{"compound": "clean Mo(110)", "system": "band of the symmetric N-C stretch of CH3 bonded to N (one mode per cell) at the reacting site after the step SiMe3(NMe2) → SiMe3* + NMe2*, cell area 1.1 nm²", "method": "rev-vdW-DF2", "remark": "not checked against measurements; the product may have lower forms", "surface-normal component of the infrared intensity per cell [km/mol]": 5.8}
{"compound": "a-In-Zn-O (cation ratio In:Zn = 2:1)", "system": "In atom (bonded to 6 O at 2.09 to 2.36 Å), non-defective cell, melt-quench realization 5", "method": "HSE06 on r2SCAN geometries", "remark": "such values missed their lab check, which had only other elements; a learned potential made the glass", "indium-115 quadrupolar coupling C_Q [MHz]": 211}
{"compound": "cubic diamond (carbon)", "system": "O_{C}–O_{C} pair, charge -1, spin 1/2, about Cs symmetry, nucleus: C with 3 C at 1.46 to 1.47 Å, 4.36 Å from the atom with the most spin", "method": "r2SCAN on HSE06 geometries", "Voronoi spin population of the atom [electrons]": 0.082}
{"compound": "single-layer α-In2Se3-structured In2SeTe2 with atomic planes Se/In/Te/In/Te from the bottom up", "system": "relative to the polar form with its fourfold metal at the bottom, AbCaB form (both metals sixfold, middle anion centred), own relaxed lattice", "method": "r²SCAN", "remark": "not checked against measurements; rough, as the gap is nearly or fully closed", "total-energy difference E − E(polar) [meV per 5-atom cell]": 115.07}
{"compound": "a free-standing (100) film of 8 cation layers cut from rock salt (Fm-3m) AlN", "system": "2×2 cell, with 3 H2O taken up on each face per 32 Å² cell", "method": "PBEsol on r2SCAN+rVV10 geometries", "remark": "not checked against measurements; it may have no barrier to the lower form; only metastable", "energy relative to bulk wurtzite (P63mc) and isolated H2O at 0 K [meV per cation]": 67.8}
{"compound": "vitreous GeSe2", "system": "reaction Ge-Se + NH3 → Ge-NH2 + H-Se of one molecule with one Ge-Se bond, typical-bond average, N = 3", "method": "r2SCAN on r2SCAN+rVV10 geometries", "remark": "the same calculation in r2SCAN+rVV10 missed its lab check on reaction energies; a learned potential made the glass", "net reaction energy E_rxn (reference: molecule in vacuum and empty glass matrix, negative values favorable) [eV]": 1.06}
{"compound": "hydroxyl-terminated α-Al2O3(0001) (15.3 μ-OH/nm²)", "system": "band of the bend of CH bonded to two C (the 3rd highest in wavenumber of 9 such; 2 modes per cell) at the reacting site after the step O-H* + SiPh(OMe)3 → O-SiPh(OMe)2* + MeOH, cell area 1.4 nm²", "method": "PBEsol", "remark": "not checked against measurements; the product may have lower forms", "surface-normal component of the infrared intensity per cell [km/mol]": 11}
{"compound": "ferroelectric orthorhombic hafnium dioxide", "system": "Fe_{Hf} center", "method": "r²SCAN", "remark": "this charge state isn't settled", "Bader charge of the Fe atom in charge state +3 [e]": 1.90, "Bader charge of the Fe atom in charge state +1 [e]": 1.96, "Bader charge of the Fe atom in charge state 0 [e]": 1.91, "Bader charge of the Fe atom in charge state -1 [e]": 1.88, "Bader charge of the Fe atom in charge state -2 [e]": 1.47, "Bader charge of the Fe atom in charge state -3 [e]": 1.01}
{"compound": "α-cristobalite SiO2(101) with 4.9 single Si-OH groups per nm²", "system": "reaction O-GaCl2* + H → O-GaCl* + HCl (ligand's removal by a hydrogen atom; following O-H* + GaCl3 → O-GaCl2* + HCl; the grafted Ga is bonded to one O and one OH of the surface), 1.63 nm² surface cell", "method": "r2SCAN+rVV10", "R(H-Cl) in the transition-state geometry, new bond [Å]": 1.57, "transition-state interatomic distance of the Ga–Cl bond broken in the reaction [Å]": 2.36, "lower bound on ν_imag at the transition state [cm-1]": 463}
{"compound": "shorted capacitor of tetragonal (P4mm) PbTiO3 (001) on SrO-ended SrRuO3(001) and under Au(001)", "system": "17 cation planes, TiO2-terminated, cubic perovskite SrRuO3 and fcc Au electrodes strained to the film, abrupt single-domain model, P down, away from the top interface", "method": "LDA on r2SCAN+rVV10 geometries", "remark": "not checked against measurements; the top electrode is strained by up to 5.7%; sensitive to the k-mesh; carriers spilled into the film in r2SCAN+rVV10, so barriers and fields reflect a pinned band edge, not the interface", "electric field in the film perpendicular to the interfaces (positive in the polarisation direction) [MV/cm]": -3.3}
{"compound": "gaseous TiMeCl3", "system": "name: trichloro(methyl)titanium", "method": "binary-encounter-Bethe (BEB) theory on G0W0 levels//ωB97X-D3(BJ)", "remark": "not checked against measurements", "total electron impact ionisation cross-section at 100 eV [Å²]": 16.1, "total electron impact ionisation cross-section at 200 eV [Å²]": 12.6, "total electron impact ionisation cross-section at 500 eV [Å²]": 7.32, "total electron impact ionisation cross-section at 1000 eV [Å²]": 4.42}
{"compound": "bare (100) face of Si0.5Ge0.5 reconstructed into a p(2×2) pattern of tilted dimers", "system": "recoil ejection of Ge from the surface, out-of-plane outward kick to Ge, recoil energy 9.73 eV, surface bonds 3 Ge-Ge and 1 Ge-Si, 1.50 Å below the highest atom, 1.22 nm² cell, T 0 K, one MD run", "method": "r2SCAN molecular dynamics", "peak restoring force on Ge [eV/Å]": 3.23, "upward displacement of the Ge atom at maximum force [Å]": 0.78, "trajectory angle to the surface normal upon detachment of the germanium [deg]": 31, "E_kin,∥(Ge) on clearing the surface [eV]": 0.27, "instantaneous kinetic energy of the substrate atoms as the Ge breaks clear [eV]": 1.12, "max atomic displacement (slab atoms, at the time of Ge escape) [Å]": 1.29}
{"compound": "Si(100)-(2×1), with one Br on each dimer atom", "system": "C atom (in CH3AlCl; bonded to 3 H and Al) of reacted AlMe2Cl (split into CH3AlBrCl (with Br from the slab, with no bond to the surface) and CH3 (on Si)), coverage 0.85 per nm²", "method": "r2SCAN+rVV10", "remark": "other products may be lower", "d(C–H) [Å]": 1.09, "d(C–Al) [Å]": 1.93, "height z (z = 0 at the top heavy atom of the adsorbate-free surface) [Å]": 2.7}
{"compound": "SiO2/Si(001) stack", "system": "Si dangling bond (backed by three Si, a model of the Pb1 centre) with added O (charge 0; spin moment 1 μB; 0.6 Å into the Si from the interface; nearest its centre are O at 0.8 Å, Si at 0.8 Å and Si at 2.3 Å) in a stack", "method": "PBEsol on HSE06 geometries", "remark": "atoms' shifts narrowly missed their lab check; one small model of the interface; the defect has rebonded away from its first site", "change in initial-state Si 2p binding energy caused by the defect at one atom 0.8 Å from its centre [eV]": 0.53, "change in initial-state Si 2p binding energy caused by the defect at one atom 2.3 Å from its centre [eV]": 0.43, "change in initial-state Si 2p binding energy caused by the defect at one atom 2.7 Å from its centre [eV]": -0.10, "change in initial-state Si 2p binding energy caused by the defect at one atom 2.8 Å from its centre [eV]": -0.05, "mean defect-induced chemical shift of the oxygen 1s binding energy (initial state, 2 atoms at 3.5 Å from the defect centre) [eV]": 0.01, "change in initial-state O 1s binding energy caused by the defect at one atom 3.6 Å from its centre [eV]": 0.04}
{"compound": "amorphous InGaZnO4 of low density (5.53 g/cm³)", "system": "In atom (with a share of the trapped electrons; neighbours O at 2.09, 2.23, 2.31 and 2.42 Å; nearest metal Zn at 2.79 Å; 1.69 Å from the defect) at an O vacancy with one H 2.7 Å away (charge -1; as H on metal; the missing O was bonded to 2 In and 1 Zn; the metals nearest to the vacant site are Zn at 1.7 Å, In at 1.7 Å, In at 2.3 Å, Zn at 3.2 Å and In at 3.3 Å)", "method": "HSE06 ΔSCF on r2SCAN geometries", "remark": "not checked against measurements; a learned potential made the glass; metals trap two of the electrons, and in HSE06 such forms are almost never as stable as charge +1; without the cell's charged background, about 0.2 eV higher per unit of positive charge", "In 3d XPS binding energy shift vs. the mean over In atoms in the defect-free film [eV]": -0.58}
{"compound": "In-Ga-Zn oxide (amorphous, 2:3:1 metal atomic ratio)", "system": "In atom (bonded to 6 O; to 5 O without the defect; 3.83 Å from the defect) at an O vacancy (charge +2; the missing O was bonded to 1 In and 2 Ga; nearest metals In at 2.0 Å, Ga at 2.3 Å, Ga at 2.5 Å, Ga at 3.5 Å and Ga at 3.7 Å)", "method": "HSE06 on r2SCAN geometries", "remark": "such values missed their lab check, which had only other elements; a learned potential made the glass; includes a lasting rearrangement of the glass", "indium-115 quadrupolar coupling C_Q [MHz]": -232}
{"compound": "ZrO2 (monoclinic, P21/c) with Al at 12.5% of the cation sites, clustered on neighbouring sites, and charge-balancing vacancies at 3.12% of the O sites", "system": "no applied stress or strain, modeled with a Zr28Al4O62 cell", "method": "r²SCAN", "remark": "not checked against measurements", "tr(ε∞)/3": 4.62}
{"compound": "4H-SiC", "space_group": "P63mc", "system": "B on C's site next to P on C's site, 4H polytype, charge +1, spin 1/2, on the quasi-cubic site of C and the quasi-cubic site of C, about C1 symmetry, nucleus: Si with 3 C at 1.87 to 1.88 Å and 1 B at 2.01 Å, 2.01 Å from the atom with the most spin", "method": "r2SCAN on HSE06 geometries", "Voronoi spin population of the atom [electrons]": 0.095}
{"compound": "amorphous In2O3", "system": "In atom (bonded to 6 O; 3.02 Å from the defect) at interstitial H (charge -1; as H on metal; nearest metals In at 1.9 Å, In at 2.0 Å, In at 2.8 Å, In at 3.0 Å and In at 3.3 Å)", "method": "r²SCAN", "remark": "not checked against measurements; a learned potential made the glass; usually not the lowest form at this charge; without the cell's charged background, about 0.2 eV higher per unit of positive charge; with the core hole its sign may differ", "initial-state chemical shift of the In 1s binding energy from its mean in the defect-free film [eV]": 0.13, "initial-state In 1s core-level binding energy shift relative to the same atom in the defect-free structure [eV]": -0.11}
{"compound": "one magnesium atom incorporated on the silicon sublattice of CoSi2 at 3.8 Å below the Co/Si-terminated (110) face", "method": "rev-vdW-DF2", "height h of Mg above the top atoms of the bare surface [Å]": -3.72, "displacement Δr of Mg from its nominal lattice site [Å]": 0.07, "nearest-neighbor Mg–Co distance [Å]": 2.44, "nearest-neighbor Mg–Si distance [Å]": 2.69, "QTAIM charge of Mg [e]": 1.49, "maximum host-atom displacement [Å]": 0.22}
{"compound": "rhombohedral bismuth triselenide", "system": "bismuth-site vanadium", "method": "r2SCAN+rVV10 with HSE06 band edges", "remark": "this method missed its lab check", "lower end of the stable charge-state range [e]": -1}
{"compound": "Ge–H bond of the SiGe model cluster GeH(SiH3)2–H oxidized by aqueous H2O2 in the presence of HCl", "system": "3 extra explicit H2O, preassociated etchant at 1 mol/L, concerted oxidation", "method": "PBE0-D3(BJ)/SMD//B3LYP-D4", "remark": "this method missed its lab check; B3LYP-D4 and ωB97M-V disagree, so the saddle may be misplaced; ωB97M-V's barriers for Ge and SiGe are far above those from measured etch rates", "Gibbs free energy barrier at 25 °C (largest rise from the reactants or any preceding minimum) [kJ/mol]": 107.3, "per-bond log10 TST rate (rate in s⁻¹) for 1 M preassociated etchant at T = 25 °C": -6.0}
{"compound": "monoclinic gallia", "system": "Ca_{Ga}–Cl_{O} pair, charge 0, on the Ga site with 6 O at 1.94 to 2.07 Å and the O site with 3 Ga at 1.84 to 1.94 Å, atom: Ga with 3 O at 1.80 to 1.82 Å and 1 Cl at 2.24 Å, 2.2 Å from the defect", "method": "HSE06 ΔSCF on r2SCAN geometries", "remark": "such values missed their lab check, which had only other elements", "Ga 2p core-level shift relative to the same site in the perfect crystal [eV]": 0.72, "Ga 2p binding energy minus its site-averaged value in the defect-free lattice [eV]": 0.76}
{"compound": "a rearranged form of hydroxylated tetragonal SrTiO3(001), SrO-ended, with OH that bridge two Sr and lattice OH, after adsorbing 1.7 HF per nm²", "system": "1.21 nm² cell", "method": "r2SCAN+rVV10", "remark": "from a provisional projection", "mean ICOHP of the intact back bonds to Sr, Ti before the modification (surface O bonded to 1 H of the added atoms) [eV]": -2.16, "mean ICOHP of the intact back bonds to Sr, Ti after the modification (surface O bonded to 1 H of the added atoms) [eV]": -1.28}